| crystal | space group | case | functional | remark | specific surface energy [J m-2] |
|---|---|---|---|---|---|
| tetragonal Zr2RuPd | P4/mmm, #123 | (110) surface plane, film thickness 6.8 Å | WC | doubtful: it includes the strain energy of another functional's geometry | 1.7 |
| CaScAuTe3 | P21/m | (110) surface, 10.9 Å film | HISS | doubtful: it includes the strain energy of another functional's geometry | 0.4 |
| LiPoO2Br | P21/m | (010) surface, 6.1 Å film | DFT-r2SCAN | - | 0.5 |
| In3As2Sb | Cmc21 | (010) surface, 11.4 Å film | SevenNet-0+D3(BJ) (machine-learned potential) | - | 0.6 |
| CaGa4 | I4/mmm | (100) surface, 8.6 Å film | DFT-HSE06 | doubtful: it includes the strain energy of another functional's geometry | 0.7 |
| V3Mn2Al2 | R-3m | (10-11) surface, 3.5 Å film | DFT-PBEsol | - | 2.8 |
| Pt2NiCu9 | P-3m1 | (0001) surface, 12.5 Å film | DFT-r2SCAN | - | 1.5 |
| Fe2Al | I4/mmm | (101) surface, 13.6 Å film | N12 | doubtful: it includes the strain energy of another functional's geometry | 2.6 |